Calculated properties

With r2SCAN+rVV10, we obtain for monoclinic FrHBr2 [C2/c, monoclinic] a cell volume per atom of 39.3 Å3/atom. With r²SCAN, we obtain for orthorhombic La3Y2Au3 intermetallic [Immm, orthorhombic] a cell volume per atom of 28.3 Å3/atom. With r²SCAN, we obtain for monoclinic NaMoO3F [P2_1/m, monoclinic] a cell volume per atom of 13.4 Å3/atom. With r²SCAN, we obtain for CeScO3Cl [C2/m] a cell volume per atom of 16.5 Å3/atom. With r2SCAN+rVV10, we obtain for rhombohedral CaIn4SnS8 (calcium indium tin sulfide) [R3m, rhombohedral] a cell volume per atom of 24.7 Å3/atom. Calculations on Nb3Zn3N [Fd-3m] with r²SCAN yield a cell volume per atom of 14.0 Å3/atom. With r2SCAN+U+rVV10, we obtain for triclinic KSn2VCl8 (potassium tin vanadium chloride) [P-1, triclinic] a cell volume per atom of 26.6 Å3/atom. With r2SCAN+U, we obtain for trigonal TlAgNpBr6 (thallium silver neptunium bromide) [P-31c, trigonal] a cell volume per atom of 36.7 Å3/atom. With r²SCAN, we obtain for orthorhombic Mn5ON4 [Immm, orthorhombic] a cell volume per atom of 9.5 Å3/atom. With r²SCAN, we obtain for monoclinic Sc4Cr2Al3C3 (scandium chromium aluminum carbide) [C2/c, monoclinic] a cell volume per atom of 14.8 Å3/atom. Calculations on hexagonal SrFe3Ge2 (strontium iron germanide) [P6_3/mmc, hexagonal] with r²SCAN yield a cell volume per atom of 17.7 Å3/atom. Calculations on orthorhombic La3IrAu intermetallic [Pnma, orthorhombic] with r²SCAN yield a cell volume per atom of 29.7 Å3/atom. With r2SCAN+U, we obtain for tetragonal TiTaVO6 (titanium tantalum vanadium oxide) [P4_2nm, tetragonal] a cell volume per atom of 10.9 Å3/atom. Calculations on monoclinic WO2(SeO3) [Cc, monoclinic] with r²SCAN yield a cell volume per atom of 13.9 Å3/atom. With r²SCAN, we obtain for tetragonal Ag5ZnF8 (silver zinc fluoride) [I-4, tetragonal] a cell volume per atom of 13.0 Å3/atom. With r²SCAN, we obtain for triclinic Au5Ga2Bi2 intermetallic [P-1, triclinic] a cell volume per atom of 23.3 Å3/atom.